DFT results

formula & symmetry & system & method & mean distance from Sn to its 4 nearest neighbours [Å] \\
\hline
Cu2SnS3 & Cc & - & PBEsol & 2.466 \\
ordered Sn$_{0.5}$Ge$_{0.5}$Se$_2$ & P222$_1$ & 2:2 superlattice & r2SCAN & 2.548 \\